First-principles data

Q: What does r²SCAN give for orthorhombic TaSbO<sub>4</sub> [Pnna, No. 52]?
A: The E<sub>f</sub> is -2.4 eV per atom.

Q: What does r²SCAN give for monoclinic Sc<sub>4</sub>ZrO [C2/c, No. 15]?
A: The E<sub>f</sub> is -1.1 eV per atom.